Calculated properties

formula, space group, system, theory, magnetic moment [μB per atom]
Ti2RuFe2IrGa2, #115, -, GGA-PBEsol, 0.07
CoMnS3, #11, "(010) slab, 11.4 Å film", r²SCAN, 0.91
RhCo2Ni2Al5, #123, -, GGA-PBEsol, 0.03
Co2Pd3Ni, #156, "(11-20) slab, 3.9 Å film", HSE, 1.03